First-principles data

1. activated complex in the gas-phase protolytic reaction between Nb(OH)3Cl2 and H2O that yields Nb(OH)4Cl and HCl, step 1 of the 2-step singlet mechanism: ωB97X-D3(BJ) H-Cl distance (bond that the reaction forms) 1.95 Å, H-Cl Mayer bond order (bond that the reaction forms) 0.23